First-principles data

| Formula | Space group | Functional | Remark | Enthalpy of formation [eV per atom] | experiment |
|---|---|---|---|---|---|
| Li2SbAsO6 | R3 | PBEsol | - | -1.73 | - |
| HfWSn2Si4O16 | P-4m2 | SCAN | doubtful: it includes the strain energy of another functional's geometry | -2.58 | - |
| ordered Mg0.2Hg0.8S | I-4m2 | PBEsol | - | -0.42 | - |
| ordered ZnSn0.5Si0.25Ge0.25N2 | P1 | PET-OMAD-S+D3(BJ) (machine-learned potential) | - | -0.41 | - |
| Cu2WS2Se2 | P2 | PBE+D3(BJ) | - | -0.34 | - |
| Hf2ZrSe3Te3 | Cm | PBE+D3(BJ) | - | -1.08 | - |
| calcium magnesium cobalt sulfide CaMgCo4S8 | F-43m | PBEsol | - | -0.74 | - |
| Janus SnSSe | - | LDA | - | -0.42 | - |
| tungsten phosphide | I41md | PBEsol | - | -0.46 | - |
| Si3Ge3N8 | C2 | PBE+D2 | doubtful: it includes the strain energy of another functional's geometry | -0.64 | - |
| lutetium indium tantalum oxide LuInTa2O8 | P2 | PBEsol | - | -2.84 | - |
| ordered In0.5Ga0.5Sb | Cm | LAK | doubtful: it includes the strain energy of another functional's geometry | -0.27 | - |
| ZnN2O6 | Pa-3 | PBEsol | - | -0.67 | formation enthalpy = -482 kJ/mol (298 K) |
| yttrium scandium aluminum nitride YScAlN3 | Pmmm | LDA | doubtful: it includes the strain energy of another functional's geometry | -1.83 | - |
| Fe6PtNi | P-6m2 | LDA | doubtful: it includes the strain energy of another functional's geometry | 0.17 | - |
| akimotoite (MgSiO3) | R-3 | SevenNet-l3i5 (machine-learned potential) | - | -2.69 | formation enthalpy = -1486.6 kJ/mol (ilmenite, 298 K) |
| B1 lead selenide | - | r2SCAN | doubtful: it includes the strain energy of another functional's geometry | -0.70 | formation enthalpy = -102.9 kJ/mol (298 K) |
| TiWGe2Si2 | C2 | PBE | doubtful: it includes the strain energy of another functional's geometry | -0.24 | - |
| cesium thallium indium fluoride Cs2TlInF6 | Fm-3m | PBE | doubtful: it includes the strain energy of another functional's geometry | -2.49 | - |
| tungsten molybdenum silicide W2MoSi6 | C222 | r2SCAN | doubtful: it includes the strain energy of another functional's geometry | -0.30 | - |
| In4As2NSb | Pm | PBE | - | 0.01 | - |
| Ge3Sb2S3Te3 | Cm | r2SCAN | - | -0.08 | - |
| La8O4SeS7 | P1 | PBEsol+D3(BJ) | doubtful: it includes the strain energy of another functional's geometry | -2.81 | - |
| TaWS4 | P-6m2 | rev-vdW-DF2 | - | -1.07 | - |